Calculated properties

Si on N's site in wurtzite GaN in P63mc (charge -1, C3v symmetry) was studied in RPBE at r²SCAN's lattice, where its mean distance from Si to 4 Ga neighbours (for the defect's Si) equals 2.194 Å.